1. aqueous half-reaction [SeO2(OH)2] + 2 H⁺ + 2 e⁻ ⇌ [SeO(OH)2] + H2O: ωB97M-V/C-PCM//B3LYP-D4 with no outer waters (remark: the same calculation in ωB97M-V/SMD missed its lab check) standard reduction potential vs. SHE 1.23 V
2. Lu-doped polar orthorhombic HfO2 (Pca2₁) with Lu on 18.8% of cation sites and charge-compensating vacancies on 4.69% of O sites, 0 GPa, Hf26Lu6O61 quasirandom supercell, single configuration: DFT-HSE06 (remark: not checked against measurements; the polar phase is strongly distorted; a more distorted form of the stress-free polar phase is lower) average high-frequency dielectric constant ε_∞ 4.24
3. gas-phase dissociation SiHMe(OEt) → SiHMe + OEt: B2GP-PLYP-D3(BJ)//ωB97X-D3(BJ) (remark: not checked against measurements; a structure keeps a stray imaginary mode) BDE(0 K) 3.84 eV
4. O-site N in amorphous Ga-Zn mixed oxide ([Ga]:[Zn] = 1:5), site average: DFT-HSE06 (remark: a learned potential made the glass; not checked against measurements, and a related check on crystals missed; a single hole may be bound too weakly) effective Hubbard correlation energy U of the defect 0.30 eV
5. pristine am-InGaZnO4 surface, O atom (bonded to Ru, and to Zn of the surface) of intact adsorbed RuO4, adsorption density 0.86 nm⁻²: PBEsol ΔSCF on r²SCAN+rVV10 geometries (remark: not checked against measurements; one small patch, and a learned potential made the glass; less sure, as electrons probably drifted into a level that the hole pulls down) O 1s core-level shift with respect to Ru-bound O in gaseous RuO4 -2.59 eV
6. h-boron nitride, H(i)-H(i) associate, at the measured lattice, charge -1, spin 1/2, about C2h symmetry, nucleus: H with 1 H at 0.97 Å and 1 B at 1.41 Å, part of the defect and with the most spin, mean of 2 alike: DFT-HSE06 (remark: this charge is never the stable one) isotropic ¹H HFCC a_iso 299 MHz, ¹H anisotropic hyperfine constant b (A∥ = a + 2b) 20.2 MHz, spin density integrated over the atom's Voronoi cell 0.206 electrons, s-orbital spin population in the atom's PAW sphere 0.077 electrons, p-projected spin magnetization within the atom's PAW sphere 0.010 electrons
7. non-crystalline HfO2 with 6.7 surface OH per nm², reaction O-HfCl3* + H2O → O-HfCl2(OH)* + HCl (co-reactant's ligand exchange; following O-H* + HfCl4 → O-HfCl3* + HCl; the grafted Hf is bonded to one O and one OH of the surface), A = 1.19 nm² per surface cell: transition-state theory on rev-vdW-DF2//r²SCAN+rVV10 (remark: r2SCAN+rVV10 missed its lab check on barriers; one patch of a glass that a learned potential made; the barrier may be largely the molecule's release from another site; the products lie above the transition state) lg(k/s⁻¹), adsorbed state → TS, at 300 °C 5.5, lg(k/s⁻¹), adsorbed state → TS, at 400 °C 6.5
8. the gas-phase dissociation AlF3(SMe2) → AlF3 + Me2S: B2GP-PLYP-D3(BJ)//ωB97X-D3(BJ) (remark: not checked against measurements) BDE(0 K) 1.30 eV